First-principles data

HSE06@PBE run on ordered GaP0.2As0.8 (Cm, monoclinic) finished: computed widest gap near the Fermi level = 1.510 eV, computed gap between filled and empty levels = 1.510 eV; vs lab value: GaP0.2As0.8 (alloy, F-43m): band gap = 1.65 eV (300 K, direct, electroreflectance)
DFT (PBEsol) run on Al2BP3 (P3m1, trigonal) finished: computed widest gap near the Fermi level = 0.835 eV, computed gap between filled and empty levels = 0.835 eV
r²SCAN+rVV10 run on Ca3GeS (Pnma, orthorhombic) finished: computed widest gap near the Fermi level = 0.901 eV, computed gap between filled and empty levels = 0.901 eV
rev-vdW-DF2 run on ordered Sn0.25Ge0.125Si0.625 (Pm, monoclinic) finished: computed widest gap near the Fermi level = 0.250 eV, computed gap between filled and empty levels = 0.250 eV
DFT (PBE) run on SnSi5C6 (R3), B substituting for C (site 4 of 4), 1 in 12 finished: computed widest gap near the Fermi level = 2.106 eV, computed gap between filled and empty levels = 0.000 eV
PBEsol+D3(BJ) run on Mg5ZnO6 (P-6m2), neutral O vacancy (site 4 of 4), 36-atom cell finished: computed widest gap near the Fermi level = 2.284 eV, computed gap between filled and empty levels = 2.284 eV
HSE06@PBE run on ordered Zn0.5Cd0.5Te (I-42d, tetragonal), neutral Te self-interstitial, 32-site supercell finished: computed widest gap near the Fermi level = 1.781 eV, computed gap between filled and empty levels = 1.781 eV
DFT (LDA) run on GeSi2N4 (P2_1/m, monoclinic) finished: computed widest gap near the Fermi level = 3.789 eV, computed gap between filled and empty levels = 3.789 eV